| Compound | Space group | System | experimental value | Theory | E_form [eV atom⁻¹] |
|---|---|---|---|---|---|
| alpha-sodium antimony disulfide | - | - | - | PBE | -0.69 |
| TaFe2 | P63/mmc, No. 194 | based on the r2SCAN crystal structure | formation enthalpy -57.8 kJ/mol | RPA | -0.15 |
| chalcopyrite zinc silicon phosphide | - | - | formation enthalpy -123.9 kJ/mol | MS2 | -0.32 |
| cervantite (diantimony tetroxide) | - | - | formation enthalpy -907.5 kJ/mol for Sb2O4 (cervantite, 298.15 K) | PBEsol | -1.41 |